Computed values

CaIrNiP2 (space group I-4m2) / DFT-HSE06 / N(E) within ~0.4 eV of E_F 0.367 states/eV per atom
Hf3AlN (space group Cmcm), Se incorporated on the N sublattice, sublattice concentration 1/6 / DFT-r2SCAN / N(E) within ~0.4 eV of E_F 0.442 states/eV per atom